DFT results

## C dangling bond (backed by three Si, a C adatom over a second-layer C) with added H near the interface of SiO2 on the polar faces of 4H-SiC, 0.4 Å into the amorphous SiO₂ from interface 1, the Si face (0001) of 4H-SiC against SiO₂
HSE06 results
remark: one site in one model; a metastable level; a lower structure may be missing; the defect moves or rebonds away from this site; this method missed its lab check
trap energy ET − EV for the +2/+1 transition, with EV of 4H-SiC: 1.18 eV